First-principles data

When Fe2PtNi5 (Pmmm, #47) (-3% biaxial strain in the (001) plane, other dimensions held) is calculated with PBE, the N(E) within ~0.2 eV of E_F is 0.806 states/eV per atom, the spin polarization ratio near the Fermi energy is -58.38 %, the maximum local spin moment is 2.892 Bohr magnetons, the strain-induced change in total energy is 32.51 meV/atom and the mean in-plane normal stress in the tension-positive convention is -15.54 GPa.
When AlGaF6 (R-3, #148) (+2.25% biaxial strain in the (0001) plane, other dimensions held) is calculated with PBE+D3, the strain-induced change in total energy is 2.716 meV/atom and the mean in-plane normal stress in the tension-positive convention is 1.651 GPa.